First-principles data

Q: What does ωB97M-V/SMD//B3LYP-D4 give for TS1 for Si–O bond cleavage in Si(OSiH3)2(OH)-OSiH3 (SiO2 cluster model) by aqueous HF2⁻ (3 further explicit waters, etchant at 1 mol/L, associative path; at this point: Si-F forms and 2 H transfers)?
A: The Wiberg bond index of the Si–O bond to the leaving group is 0.65, the charge of the central Si in Knizia's intrinsic atomic orbital scheme is 1.90 e, the IAO charge on the leaving O is -1.03 e and the WBI(Si–F, forming) is 0.18.

Task: estimate the r²SCAN-D4//ωB97X-D3(BJ) result for the gas-phase abstraction Pt(CH3)2(cod) + H → Pt(CH2)(CH3)(cod) + H2 (cod: 1,5-cyclooctadiene) (remark: the same calculation in ωB97M-V missed its lab check on activation energies).
Answer: enthalpic barrier at 298 K from infinitely separated reactants along the doublet reaction path -7.2 kJ mol⁻¹

Task: estimate the r²SCAN+rVV10 result for the reaction Si-O + HF → Si-F + H-O of one molecule with one Si-O bond in amorphous SiO2 (at one 1.65 Å bond picked for a low product, with the attacked Si bonded to 4 O, and the leaving O to 2 Si at an angle of 157° to the bond, at the transition state) (remark: a learned potential made the glass).
Answer: Bader atomic charge Q of the attacked silicon centre 3.27 e, QTAIM charge of the leaving O atom -1.57 e, q_Bader(F of the molecule) -0.80 e and QTAIM charge of the transferred H atom 0.70 e

Q: What does RPBE on PBEsol geometries give for interstitial Cl at the 1/2⟨110⟩ 60° dislocation in Rh in Fm-3m (Burgers vector 1/2⟨110⟩, line along ⟨110⟩, glide plane (111), one defect per 8.0 Å of line) (remark: the same calculation in r2SCAN missed its lab check in other metals)?
A: The defect–dislocation binding energy, positive for attraction is 2.64 eV.

Q: What does detailed balance with unit sticking on r²SCAN+rVV10//rev-vdW-DF2 give for PH3* on Si-terminated Mo3Si(110) (remark: the same calculation in rev-vdW-DF2 missed its lab check on binding energies)?
A: The log10 k_des (s⁻¹) at 200 °C is 2.1, the log10 k_des (s⁻¹) at 300 °C is 4.5 and the log10 k_des (s⁻¹) at 400 °C is 6.2.

Task: estimate the ωB97M-V/SMD//B3LYP-D4 result for the first transition state in the aqueous cleavage of the Si-N bond of Si(OH)3-NHSiH3 (a cluster model of silicon nitride) by H2O2 (keeping its O-O bond) (3 further explicit waters, etchant at 1 mol/L, associative path; at this point: Si-O forms and H transfer).
Answer: Wiberg bond index of the Si–N bond to the leaving group 0.70, charge of the central Si in Knizia's intrinsic atomic orbital scheme 1.83 e, IAO charge on the leaving N -1.18 e and WBI(Si–O, forming) 0.34

Task: estimate the HSE06 ΔSCF result for an N atom (bonded to 3 Si at 1.69 to 1.72 Å; 4.9 Å from the defect's centre; 1.9 Å into the amorphous Si4O5N2 from the interface) at interstitial H (charge -1; 1.4 Å into the Si from the interface) in a stack of Si(001) with an overlayer of Si4O5N2 (remark: atoms' shifts narrowly missed their lab check; one small model of the interface).
Answer: N 1s binding energy shift relative to the average inside the defect-free amorphous Si4O5N2 -1.19 eV

Q: What does TASK on r²SCAN geometries give for Zr-doped SnO2 (P42/mnm, 4.17% of Sn sites substituted, 1.1×10²¹ cm⁻³) (periodic array of neutral dopants, at the undoped r2SCAN lattice, no spin-orbit coupling) (remark: not checked against measurements)?
A: The center of gravity of the zirconium d level in the conduction band referenced to the valence band maximum is 5.95 eV, the lower edge of the resonant Zr d level in the CB with respect to the VBM is 5.18 eV, the Zr d-level top in the CB (relative to VBM) is 6.42 eV, the occupied fraction of the conduction-band zirconium d level is 0.0 % and the Zr character of the Zr d level in the conduction band is 60 %.

Q: What does r²SCAN+rVV10//rev-vdW-DF2 give for the decomposition of surface-bound CH3N(CH2)CH2 to surface-bound CH3N(CH)CH2 and hydrogen adatom on Ni(111) (remark: the same calculation in rev-vdW-DF2 missed its lab check)?
A: The reaction barrier measured from the adsorbed reactant is 0.56 eV.

Q: What does RPBE on r²SCAN+rVV10 geometries give for a shorted SrRuO3(001)/PbTiO3(001)/SrRuO3(001) MFM stack (tetragonal P4mm ferroelectric, SrO electrode termination) (9 cation planes thick, ending in TiO2, cubic perovskite SrRuO3 strained to fit the film, abrupt single-domain model, polarity named as it started) (remark: not checked against measurements; the film is so thin that its interfaces distort its middle; the film lost most of its polarization as it relaxed; sensitive to spin)?
A: The out-of-plane electric field E_z inside the film (negative if antiparallel to P) is -0.2 MV/cm.

Task: estimate the r²SCAN+rVV10 result for an unsupported (011) nanosheet comprising 7 cationic layers of orthorhombic Pca21-ZrO2 (polar axis c, bare) (remark: not checked against measurements; it may have no barrier to the lower form; only metastable; the k-mesh can miss a band edge).
Answer: depth of the bulk conduction band minimum below the vacuum level of the positive polar face 1.04 eV and electron affinity from the bulk CBM at the negative polar surface 2.67 eV

Task: estimate the r²SCAN result for an In atom (bonded to 5 O; to 6 O without the defect; 2.26 Å from the defect) at an O vacancy (charge +2; the missing O was bonded to 3 In; nearest metals In at 2.3 Å, In at 2.5 Å, In at 3.0 Å, In at 3.2 Å and In at 3.5 Å) in amorphous 10:1:1 indium-gallium-zinc oxide (remark: such values missed their lab check, which had only other elements; a learned potential made the glass).
Answer: ¹¹⁵In C_Q -225 MHz and electric field gradient asymmetry parameter 0.83

Q: What does optB88-vdW//rev-vdW-DF2 give for CN adsorbed on the Si-terminated (10-11) surface of hexagonal MoSi2 (remark: the same calculation in rev-vdW-DF2 missed its lab check; the surface itself rearranges)?
A: The ΔE_form with CH4, NH3 and H2 gases as the energy reference is 1.79 eV.

Task: estimate the DD-PBE0 on HSE06 geometries result for the tin vacancy in rutile SnO2 (charge -2, spin 1, about Ci symmetry, nucleus: Sn with 6 O at 1.93 to 2.12 Å, 2.1 Å from the atom with the most spin, mean of 2 alike) (remark: this charge is never the stable one; the isotropic part lacks core polarization).
Answer: isotropic ¹¹⁹Sn hyperfine coupling constant A_iso 79.7 MHz and A_dip(¹¹⁹Sn) (A∥ = A_iso + 2A_dip) 3.10 MHz

Task: estimate the r²SCAN+rVV10 result for zincblende Ga0.75Sc0.25N with 8.33% Gd cation substitution (stress-free, one quasi-random Ga32Sc12Gd4N48 cell) (remark: not checked against measurements).
Answer: a 4.650 Å

Task: estimate the HSE result for polar orthorhombic (Pca21) HfO2 with Al on 12.5% of the cation sites and compensating vacancies on 3.12% of the O sites, with the dopants filling adjacent cation planes in turn, normal to the polar phase's b axis (stress-free, Hf28Al4O62 cell) (remark: not checked against measurements).
Answer: tr(ε_∞)/3 4.23

Task: estimate the r²SCAN result for Ag in No. 225 (in shear on (110) along [1-10], other stresses relaxed).
Answer: energy increase ΔE relative to the unsheared crystal at 1.4% shear strain 0.2 meV per atom, energy increase ΔE relative to the unsheared crystal at 3.5% shear strain 0.9 meV per atom, energy increase ΔE relative to the unsheared crystal at 7% shear strain 3.7 meV per atom, energy increase ΔE relative to the unsheared crystal at 10.5% shear strain 8.0 meV per atom, energy increase ΔE relative to the unsheared crystal at 12.2% shear strain 10.5 meV per atom and energy increase ΔE relative to the unsheared crystal at 14% shear strain 13.2 meV per atom

Q: What does r²SCAN give for regular Ga–O bond near the interface between amorphous In3GaZn2O8 and amorphous Al2O3 on top of it (0.4 Å into the amorphous Al2O3 from interface 1, total charge 0, reaction: Ga-O + HF → Ga-F + H-O) (remark: one path at one site in one model; not checked against measurements)?
A: The formation energy of the initial state from the neutral site and gas-phase HF is -0.02 eV and the energy of the transition state with respect to the neutral site plus free HF is 0.21 eV.

Task: estimate the HISS result for interstitial C near the interface of SiO2 on 4H-SiC(11-20) (2.2 Å into the amorphous SiO2 from interface 1, bonded to 1 O + 1 Si at charge +2, bonded to 1 O + 2 Si at charge -2, Fermi level at the VBM of 4H-SiC, against graphite) (remark: one site in one model; includes a wider rearrangement of the stack; the defect moves or rebonds away from this site; not checked against measurements).
Answer: formation energy (q = +2) 3.72 eV

Q: What does CCSD(T)//ωB97X-D3(BJ) give for gaseous WO2Br2 (name: dibromodioxotungsten) (remark: not checked against measurements)?
A: The vertical ionization energy is 11.52 eV, the adiabatic ionisation potential (AIP) is 11.37 eV, the vertical EA is 1.63 eV, the EA (adiabatic) is 2.26 eV and the anion VDE is 2.75 eV.

Q: What does HSE give for F on O's site next to Li on Zn's site in InGaZnO4 in P2/m (Ga and Zn ordered in rows, charge +1, spin 1/2, on the O site with 3 In and 1 Zn at a mean 2.12 Å, about Cs symmetry, nucleus: O with 2 Ga at 1.97 Å and 1 Li at 2.13 Å, with the most spin)?
A: The ¹⁷O A-tensor eigenvalue of smallest magnitude is 70.5 MHz, the ¹⁷O principal hyperfine coupling constant (middle by magnitude) is 72.4 MHz, the largest-magnitude principal value of the ¹⁷O hyperfine tensor is -300 MHz and the core spin-polarisation contribution to A_iso(¹⁷O) is 106 MHz.

Q: What does PBEsol + Boltzmann transport with a constant relaxation time give for TlCu2Se2 in I4/mmm (r2SCAN structure) (remark: the same calculation in r2SCAN missed its lab check on Hall coefficients for a constant mean free path; so anisotropic that a polycrystal's value can lie far from the mean)?
A: The 295 K ordinary Hall coeff. (low field, B along a, − for electrons, + for holes) is 0.125 ×10⁻¹⁰ m³/C, the low-field ordinary Hall coeff. (295 K, B ∥ c, n-type negative) is 1.58 ×10⁻¹⁰ m³/C and the directional mean of the ordinary Hall coefficient for ω_cτ ≪ 1 at 295 K (R_H < 0 for electrons) is 0.609 ×10⁻¹⁰ m³/C.

Q: What does binary-encounter-Bethe (BEB) theory on Hartree-Fock orbitals with an ωB97M-V threshold give for gaseous AlH2(vinyl) (name: dihydrido(vinyl)aluminium) (remark: not checked against measurements)?
A: The maximum total EI cross section is 8.70 Å² and the position of the maximum in the electron ionisation cross-section is 64 eV.

Q: What does r²SCAN give for an O atom (bonded to 1 In, 1 Ga and 1 Zn at 1.80 to 2.11 Å) in amorphous In-Ga-Zn oxide (In:Ga:Zn = 2:2:1) (defect-free, quenched sample 2) (remark: such values missed their lab check; a learned potential made the glass)?
A: The ¹⁷O NMR quadrupolar coupling parameter C_Q is 5.94 MHz and the electric field gradient asymmetry parameter is 0.25.